DFT results

[r2SCAN+rVV10] TiSiC2 (P3m1) (remark: doubtful): mean electron effective mass = 0.30 electron masses
[DFT-r2SCAN] Sn₂SiGeO₈ (Immm), +3% equibiaxial strain in (001): mean electron effective mass = 0.19 electron masses
[DFT-PBE] Ge₂CO₆ (C222), lattice parameters set to Si₂CO₆ values: mean electron effective mass = 0.53 electron masses
[DFT-PBEsol] B2PSb (R3m) (remark: doubtful: the gap is so narrow that the bands may be inverted): mean electron effective mass = 0.31 electron masses
[WC] ordered MoS₁.₅Se₀.₅ (P3m1), +3% equibiaxial strain in (0001) (remark: doubtful: the gap is so narrow that the bands may be inverted): mean electron effective mass = 0.58 electron masses
[DFT-r2SCAN] KLaTi₂O₆ (I-42m): mean electron effective mass = 1.13 electron masses
[DFT (LDA)] GeSSe (Pc): mean electron effective mass = 0.67 electron masses
[r2SCAN+D3(BJ)] Rh2O3 (R-3c), +3% biaxial strain in the (0001) plane: mean electron effective mass = 2.02 electron masses